Computed values

WB6O12 (R-3, rhombohedral), Be_B by derived from HSE06, and from the study of a defect (r²SCAN+rVV10, against HSE06's band edges) => impurity acceptor level depth, measured from the closest band edge 1.56 eV
KNaCuNbOTe3 (P21/c), Sb on Te's site by derived from HSE06, and from the study of a defect (r²SCAN, against HSE06's band edges, with one trapped carrier's self-interaction removed) => impurity acceptor level depth, measured from the closest band edge 0.74 eV